Computed values

Within r2SCAN meta-GGA, a (230)-oriented surface of Al2 Mg1 N4 Si1 in Pmn21, #31 is found to have a specific surface energy of 2.2 J/m2.
Within B3LYP, Ca7 O32 Sr1 Zn24 in P1, #1 is found to have a formation energy of -2.0 eV per atom.
A (10-10)-oriented surface of Al1 Cu2 Ga1 O4 in P-3m1, #164 was studied in r2SCAN meta-GGA, where its r2SCAN molecular adsorption energy of NH3 equals -1.05 eV.
Within r2SCAN meta-GGA, VRu4Si3 in P4/mmm is found to have a volumetric mass density of 8.91 g/cc, a decomposition energy (negative if stable) of 11 meV atom⁻¹, a cohesive energy Ec of 6.12 eV per atom and a density of states at the Fermi energy of 0.17 per eV per atom.
Within HSE06 hybrid DFT, Ag2HgGeSe4 in I-42m is found to have a calculated VBM–CBM gap of 0.5 eV.
Within r2SCANh, Ca3AsN in Pnma is found to have a formation energy of -1.3 eV per atom.
Cs2MgTe2 in Ibam was studied in DD-RSH-CAM with spin-orbit coupling, where its calculated bandgap difference (lowest direct − fundamental, DD-RSH-CAM) equals 0.11 eV.
Within derived from a search for surface states (r2SCAN), B6P in R-3m (remark: may differ on a face or cut of like energy) is found to have a fraction of the bulk semilocal band gap retained at the surface of 54 %.
Within r2SCAN+U+rVV10, Cu3SiO4 in I-42m is found to have a V/N of 11 Å³ per atom.
Within TASK, Ga2 Si1 Te1 in I-42d, #122 is found to have a calculated VBM–CBM gap of 1.6 eV.
ordered GaSe0.75S0.25 in P63mc, #186 was studied in HSE06 hybrid DFT, where its calculated VBM–CBM gap equals 2.0 eV.
Within r2SCAN+rVV10, Cs1 S8 Sn4 in R-3m, #166 is found to have a formation energy of -0.7 eV per atom.
Within the study of adsorption in BEEF-vdW (on RPBE's structures), a (101)-oriented surface of Co1 Cr1 in P4/mmm, #123 is found to have a BEEF-vdW uncertainty in the adsorption energy of COOH of 0.21 eV, a BEEF-vdW error estimate for the adsorption energy of COOH relative to that of HCOO of 0.23 eV and a BEEF-vdW uncertainty in the adsorption energy of HCOO of 0.29 eV.
Bi1 F4 Li1 in I41/a, #88 was studied in r2SCAN+rVV10, where its volumetric mass density equals 6.31 g/cc, its decomposition energy (negative if stable) equals 11 meV atom⁻¹ and its cohesive energy Ec equals 4.12 eV per atom.
Within r2SCAN meta-GGA, KCu9Si4 in I4/mcm is found to have a bulk modulus B of 127 GPa.
A (131)-oriented surface of Hf1 N5 Ti5 in Cm, #8 (slab: large) was studied in RPBE, where its DFT (RPBE) adsorption energy for H* equals -0.43 eV.
Cd1 Li2 Sn2 in I41/amd, #141 was studied in r2SCAN+rVV10, where its formation energy equals -0.3 eV per atom.
Within r2SCAN meta-GGA, a (102)-oriented surface of calcium magnesium oxide in Pmmn, #59 is found to have a specific surface energy of 0.8 J/m2.
Within r2SCAN meta-GGA, Ag2 Cu3 in P4/nmm, #129 is found to have a V/N of 14 Å³ per atom.
Within HSE06 hybrid DFT, ilmenite-type zinc metasilicate in R-3, #148 is found to have a calculated direct gap Eg^dir of 6.15 eV, a volumetric mass density of 5.24 g/cc and a decomposition energy (negative if stable) of 142 meV atom⁻¹. Measurements on it find a density of 5.253 g/cm³ (ilmenite, X-ray density, powder X-ray diffraction).
Within r2SCAN meta-GGA, Ni2Pt5Si in Pbam is found to have a V/N of 14 Å³ per atom.
Within r2SCAN+rVV10, a (101)-oriented surface of Hg1 Na2 Te2 in Ibam, #72 (atoms: as cut) is found to have an ionization energy (IE) calculated with a semilocal XC functional of 4.61 eV and a semilocal EA of 3.84 eV.
A (110)-oriented surface of zinc-blende ZnPo was studied in r2SCAN meta-GGA, where its specific surface energy equals 0.2 J/m2.
Within r2SCAN meta-GGA, a (111)-oriented surface of In5 Sc3 in Cmmm, #65 is found to have a specific surface energy of 1.0 J/m2.